Simulation summary

HSE06-D3(BJ)//r²SCAN+rVV10 run on Ge(100)-(2×1) surface with one OH and one H per dimer (all OH on the same side of the dimer row), etch step (*Ge)2(*GeH)Ge(OH) + H2O(g) + H2O(g) → (*Ge)2Ge(OH)2 + *GeH2 + H2O(g) (H2O breaking the Ge-Ge dimer bond, with a second H2O as the proton's relay), at the Ge whose 2.51 Å bond ruptures, initially bound to O at 1.80 Å and to Ge at 2.44, 2.45 and 2.51 Å, lateral cell area 1.28 nm² (remark: its k-points omit Γ, so the gap may be too wide) finished: computed gap between the highest occupied and lowest unoccupied levels of the thin slab before reaction, including surface states = 1.76 eV, energy of the highest occupied state of the initial slab, referenced to vacuum = -5.31 eV, LUMO level of the slab before the etch step (E_vac = 0) = -3.55 eV, computed thin-slab band gap including surface states after the reaction step and removal of any gaseous product = 1.83 eV, highest occupied eigenvalue of the reacted slab, referenced to the vacuum level, with no gas-phase products present = -5.25 eV, position of the slab's lowest empty electronic level after the step and loss of any gaseous product (vacuum level set to zero) = -3.42 eV
r²SCAN+rVV10 run on α-cristobalite SiO2(101) surface with 4.9 single silanol groups/nm², reaction O-Si(OEt)3* + NH2 → O-Si(OEt)2(OCHMe)* + NH3 (hydrogen abstraction by a radical; following O-H* + Si(OEt)4 → O-Si(OEt)3* + EtOH; the grafted Si is bonded to one O of the surface), slab area 1.63 nm² per cell finished: computed gap between the highest occupied and lowest unoccupied levels of the unreacted thin slab (surface states included) = 6.05 eV, computed gap between the highest occupied and lowest unoccupied levels of the thin slab at the transition state (surface states included) = 2.19 eV, computed thin-slab band gap including surface states after the reaction and removal of any gaseous product = 2.91 eV